First-principles data

* CuPd3 (Cmmm), (001)-plane biaxial strain: -0.8%: PET-OMAD-S (machine-learned potential) cell volume per atom 13.7 Å3/atom
* N11Si6Y3 (P4bm), under 3 GPa: GFN1-xTB (tight binding) cell volume per atom 12.4 Å3/atom